Computed values

| Crystal | Space group | Case | Theory | Remark | Result |
|---|---|---|---|---|---|
| Zn2Cu2Ca3P4 | P-3m1 | - | r²SCAN+rVV10 | - | formation energy -0.93 eV/atom |
| PdFe2 | Fd-3m | interstitial Al | r2SCAN | sensitive to the k-mesh | binding energy of one added Al atom -1.89 eV; voltage for one added Al atom -0.63 V |